{"formula": "HfTi3Si2Ge2", "sg": "Pm", "case": "uniaxial [100] strain of -1.2%", "xc": "DFT (PBE)", "density of electronic states g(E) within roughly 0.2 eV on either side of the Fermi level [states/eV per atom]": 0.292, "energy difference ΔE with respect to the unstrained lattice [meV atom⁻¹]": 1.752, "σ_uniaxial (tensile > 0) [GPa]": -2.925}
{"formula": "Zr3Mo2N5", "sg": "R-3m", "case": "-1.5% biaxial strain in the (0001) plane, other dimensions held", "xc": "optB88-vdW", "density of electronic states g(E) within roughly 0.2 eV on either side of the Fermi level [states/eV per atom]": 0.457}
{"formula": "SrMnIn2", "sg": "P4/nmm", "xc": "DFT (PBEsol)", "density of electronic states g(E) within roughly 0.2 eV on either side of the Fermi level [states/eV per atom]": 0.855, "largest on-site spin moment [μB]": 3.546}
{"formula": "LuZnSn", "sg": "Ima2", "xc": "DFT (PBEsol)", "density of electronic states g(E) within roughly 0.2 eV on either side of the Fermi level [states/eV per atom]": 0.542}